Simulation summary

the reaction SiH(CH3)2* → SiHCH3* + CH3* on Pt(111) by optB88-vdW//rev-vdW-DF2 (remark: the same calculation in rev-vdW-DF2 missed its lab check; an earlier saddle may be higher; a reactant or product has no intact minimum; further bonds break past the saddle) → activation energy from the adsorbed reactant 0.17 eV
SiH(CH3)3(ads) → Si(CH3)3(ads) + H(ads) on Ru(0001) at a Cl precoverage of 5.9 nm⁻², 1.02 nm² of surface per periodic cell by RPBE//rev-vdW-DF2 (remark: the reactant is unbound in this method, so this means little) → activation energy from the adsorbed reactant 0.69 eV
CH2CHCCH(ads) → CHCHCCH(ads) + H(ads) on the Rh(100) surface by RPBE//rev-vdW-DF2 → activation energy from the adsorbed reactant 0.44 eV, transition-state level on the energy profile, with the gas-phase reactant as zero -2.30 eV
MoCl5(ads) → MoCl4(ads) + Cl(ads) on Mo(321) at a H precoverage of 10.8 nm⁻², 1.11 nm² of surface per periodic cell by rev-vdW-DF2 (remark: this method missed its lab check on clean surfaces' barriers; it may split as it lands; the saddle has no imaginary mode on a rigid slab; the layer rearranges into a higher form than its reference, and a lower one may exist; further bonds break past the saddle) → activation energy from the adsorbed reactant 0.25 eV
the reaction CH2C(O)CHC(CH)O* → CHC(O)CHC(CH)O* + H* on Ir(100) by r²SCAN+rVV10//rev-vdW-DF2 (remark: the same calculation in rev-vdW-DF2 missed its lab check) → activation energy from the adsorbed reactant 0.59 eV
H loss from SiH2Cl2* to give SiHCl2* and H* on the Si-terminated (10-12) facet of NbSi2 already carrying 13.7 Si adatoms per nm², 1.53 nm² of surface per periodic cell by optB88-vdW//rev-vdW-DF2 (remark: the same calculation in rev-vdW-DF2 missed its lab check on clean surfaces' barriers; the layer has a lower arrangement that the search missed; the surface itself rearranges) → activation energy from the adsorbed reactant 0.66 eV, transition-state level on the energy profile, with the gas-phase reactant as zero 0.12 eV
the reaction CHCOH* → CCOH* + H* on Al/Ru-terminated RuAl(110) by r²SCAN+rVV10//rev-vdW-DF2 (remark: the same calculation in rev-vdW-DF2 missed its lab check; the slab's lower magnetic state isn't used) → activation energy from the adsorbed reactant 0.97 eV, transition-state level on the energy profile, with the gas-phase reactant as zero -2.77 eV
reaction CH3* → CH2* + H* on Si-terminated NiSi2(111) precovered with 5.2 CH3 per nm², 1.15 nm² of surface per periodic cell by rev-vdW-DF2 (remark: this method missed its lab check on clean surfaces' barriers) → activation energy from the adsorbed reactant 1.62 eV, activation energy of the reverse reaction from the separately adsorbed products 0.79 eV, coverage-induced shift of the transition-state energy from its clean-surface value, both relative to the gas phase 0.02 eV
the reaction CH3CHCHC(CH3)O* → CH3CCHC(CH3)O* + H* on Al-terminated NiAl(100) by rev-vdW-DF2 (remark: this method missed its lab check) → activation energy from the adsorbed reactant 1.24 eV, transition-state level on the energy profile, with the gas-phase reactant as zero -2.12 eV
reaction Cu(CH3N(CH2)CH2CH(CH3)O)* → Cu* + CH3N(CH2)CH2CH(CH3)O* on Al/Cu-terminated θ-CuAl2(101) by r²SCAN+rVV10//rev-vdW-DF2 (remark: the same calculation in rev-vdW-DF2 missed its lab check; the surface itself rearranges; an earlier saddle may be higher) → activation energy from the adsorbed reactant 0.70 eV
I elimination from adsorbed SiF2I2 to adsorbed SiF2I on Si-terminated ZrSi2(021) (lattice axes c < a < b) by rev-vdW-DF2 (remark: this method missed its lab check; the saddle has no imaginary mode on a rigid slab; the saddle is mainly another motion than the bond's breaking) → activation energy from the adsorbed reactant 0.02 eV, transition-state level on the energy profile, with the gas-phase reactant as zero -0.58 eV
reaction Ni(dmap)2* → Ni(CH3N(CH3)CH2C(CH3)O)(dmap)* + H* on Ni/Si-terminated NiSi(111) precovered with 3.9 CH3 per nm², 1.54 nm² cell, dmap: 1-dimethylamino-2-propoxide by rev-vdW-DF2 (remark: this method missed its lab check on clean surfaces' barriers; a bond is so stretched that an adsorbate may be little more than its pieces; the barrier may be far too high, as the path may not begin at the reactant's lowest pose; the layer rearranges into a higher form than its reference, and a lower one may exist) → activation energy from the adsorbed reactant 3.31 eV
cleavage of CH3NH2* into CH3NH* + H* on a D0₂₃ ZrAl3(110) slab terminated by Al by r²SCAN+rVV10//rev-vdW-DF2 (remark: the same calculation in rev-vdW-DF2 missed its lab check; a stray imaginary mode, so a lower structure may lie near) → activation energy from the adsorbed reactant 1.23 eV, transition-state level on the energy profile, with the gas-phase reactant as zero -0.02 eV
the reaction Si2Cl6* → SiCl2SiCl3* + Cl* on Si-terminated C54-TiSi2(111) precovered with 8.8 Br per nm², 1.36 nm² cell by rev-vdW-DF2 (remark: this method missed its lab check on clean surfaces' barriers; the surface itself rearranges; the layer rearranges into a lower form than its reference; the layer has a lower arrangement that the search missed; the barrier may be too high, as the path starts above the reactants' lowest state; counts from the reactant's rearranged layer; the top may be too high, as its layer is in a higher form than the reactant's; the search may have missed a lower arrangement of the layer; may include a further rebuilding of the surface; the layer is metastable; the barrier may be too low, as DFT didn't follow the whole path) → activation energy from the adsorbed reactant 2.99 eV
*Ni(PF3)2 → *Ni(PF3) + *PF3 on the Al-terminated (10-11) facet of Ni2Al3 by rev-vdW-DF2 (remark: this method missed its lab check) → activation energy from the adsorbed reactant 1.09 eV
elementary step Hf(NH)Cl2* → HfCl2* + NH* on HfN(100) with mixed Hf/N termination by rev-vdW-DF2 (remark: this method missed its lab check) → activation energy from the adsorbed reactant 2.00 eV